DFT results

Q: What does PBEsol give for tetragonal AgCuHgPbSe4 (No. 82) (remark: metallic, and in good metals electrons carry most of the heat; the lattice part leaves out scattering by electrons, so may be too high)?
A: The lowest optical phonon frequency at Γ (imaginary shown as negative) is 30.05 cm⁻¹, the Tr(κL)/3 at 300 K is 1.259 W m⁻¹ K⁻¹, the κL perpendicular to c at 300 K is 1.347 W m⁻¹ K⁻¹, the lattice thermal conductivity in the c direction at 300 K is 1.083 W m⁻¹ K⁻¹ and the average lattice thermal conductivity of the isotopically pure crystal at 300 K is 1.261 W m⁻¹ K⁻¹.

Q: What does PBEsol give for tetragonal MgLaRhSi2 (No. 119)?
A: The lowest optical phonon frequency at Γ (imaginary shown as negative) is 126.5 cm⁻¹, the e-ph resistivity at 300 K (I ∥ ab) is 24.90 μΩ-cm, the c-axis electron-phonon resistivity at 300 K is 24.02 μΩ-cm, the electron-phonon coupling parameter is 0.235 and the electronic mean free path ℓ at 300 K is 9.225 nm.

Q: What does MACE-MPA-0 (machine-learned potential) give for trigonal Ta3TiVN5 (No. 156)?
A: The lowest optical phonon frequency at Γ (imaginary shown as negative) is 43.59 cm⁻¹.

Task: estimate the r2SCAN result for rhombohedral ordered AlP0.125As0.375Sb0.5 (No. 160).
Answer: lowest optical phonon frequency at Γ (imaginary shown as negative) 31.69 cm⁻¹, Tr(κL)/3 at 300 K 26.91 W m⁻¹ K⁻¹, κL perpendicular to c at 300 K 32.05 W m⁻¹ K⁻¹, lattice thermal conductivity in the c direction at 300 K 16.63 W m⁻¹ K⁻¹ and average lattice thermal conductivity of the isotopically pure crystal at 300 K 27.24 W m⁻¹ K⁻¹

Q: What does GFN1-xTB (tight binding) give for tetragonal ordered AlAs0.875Sb0.125 (No. 115)?
A: The lowest optical phonon frequency at Γ (imaginary shown as negative) is 29.39 cm⁻¹.

Task: estimate the CHGNet 0.3.0 (machine-learned potential) result for rhombohedral Ca2Co3Au (No. 166) (-2% biaxial strain in the (10-10) plane).
Answer: lowest optical phonon frequency at Γ (imaginary shown as negative) -99.37 cm⁻¹

Q: What does PBEsol give for rhombohedral Ba3As2O8 (No. 166) (on the lattice of Ba3Ta2O8)?
A: The lowest optical phonon frequency at Γ (imaginary shown as negative) is 18.00 cm⁻¹, the mean electronic dielectric constant ε∞ is 3.451, the n∞ (orientational average) is 1.858 and the ne − no is 0.023.

Q: What does r2SCAN give for BaOs2O6 (P-31m)?
A: The lowest optical phonon frequency at Γ (imaginary shown as negative) is 15.22 cm⁻¹.